{"compound": "amorphous SiO2 with 4.1 OH per nm²", "system": "reaction O-H* + Ru(tmm)(CO)3 → O-Ru(CO)3(tmm·H)* (Ru(tmm)(CO)3 = tricarbonyl(trimethylenemethane)ruthenium) at a full inhibitor layer of methanesulfonic acid (bound by MeSO3H + OH* → CH3SO3* + H2O; 3.4 per nm²), less one molecule per cell,, 1.45 nm² cell, gas at 10 Pa", "method": "transition-state theory on HSE06-D3(BJ)//r2SCAN+rVV10", "remark": "not checked against measurements; from a constrained structure, not a true saddle; one patch of a glass that a learned potential made; the slab has a lower form; with estimated vibrations", "Arrhenius parameter Ea for the rate constant from the adsorbed state at 250 °C [eV]": 1.50, "log10 k_fwd (k_fwd in s⁻¹, adsorbed reactant) at 250 °C": -2.5, "log10(k_rev/s⁻¹) at 250 °C": 6.5, "log10 of the one-way (forward) rate per site in s⁻¹ at 250 °C, with no reverse reaction": -8.5}